Simulation summary

Compound & Space group & Method & Energy of mixing from Sb2SnSe5 and Sb2SnTe5 in the P1 structure [meV/atom] \\
\hline
Sb$_2$SnTe$_4$Se & P1 & rev-vdW-DF2 & -14.72 \\